Simulation summary

* niobium carbide Nb$_3$C (Pmmn, No. 59), dilute solid solution of strontium: r2SCAN heat of solution of Sr on Nb's site 3.78 eV, heat of solution of Sr on Nb's site at saturation 3.78 eV, change of volume by one atom of Sr on Nb's site 10.4 Å³